Calculations on Na on In's site in zinc-blende InP [F-43m] (net spin 0 μB at charge 0 and 1 μB at charge -1) with HISS (remark: the spin is unsure; one vibration describes it poorly; such barriers missed their lab check, and real ones can be far lower) yield a ΔE_b for electron capture, q = 0 (classical, from potential energy curves along the configuration coordinate) of 0.21 eV.

With harmonic transition-state theory on RPBE//rev-vdW-DF2, we obtain for the reaction HCHO* → HCO* + H* on Ru(0001) precovered with 2.9 tmm per nm² (1.02 nm² cell, tmm: trimethylenemethane) (remark: an adsorbed state may be short-lived) a log₁₀(k_−1/s⁻¹), reverse step, per site with θ = 1 for each reacting adsorbate, T = 300 °C of 9.3.

Calculations on the product complex of the gas-phase ligand exchange Ta(CH3)3Br2 + Al(CH3)3 → Ta(CH3)4Br + Al(CH3)2Br (singlet) with ωB97X-D3(BJ) yield an interatomic distance R(Ta-Br) for the bond cleaved during the reaction of 2.75 Å, a Mayer bond index of the Ta-Br bond that the reaction cleaves of 0.50, an interatomic distance R(Al-C) for the bond cleaved during the reaction of 3.87 Å, a Mayer bond index of the Al-C bond that the reaction cleaves of 0.00, a d(Ta–C) for the bond formed by the reaction of 2.17 Å and a bond order (Mayer) of the Ta–C bond formed on going from reactants to products of 1.14.

Calculations on a Zr atom (bonded to 6 O at 2.04 to 2.21 Å; bonded to the added O; 3.1 Å into the monoclinic ZrO2(010) from the electrode's outer plane) at interstitial O (4.3 Å into the monoclinic ZrO2(010) from the electrode's outer plane) in a stack of TiN(001)/m-ZrO2(010)/TiN(001) stack with 5.5 extra O atoms per nm² with PBEsol ΔSCF on r2SCAN geometries (remark: atoms' shifts narrowly missed their lab check; one small model of the interface; includes a wider rearrangement of the stack; without the defect, a final state screened by an electron from the metal, up to 1 eV under the poorly screened one; a final state screened by an electron from the metal, up to 1 eV under the poorly screened one) yield a Zr 3d BE shift vs. the same atom without the defect of -0.41 eV, a ΔE_B^initial(Zr 3d) vs. the same atom without the defect of -0.50 eV and a final-state (screening) contribution to the Zr 3d binding energy shift relative to the same atom in the defect-free structure of 0.09 eV.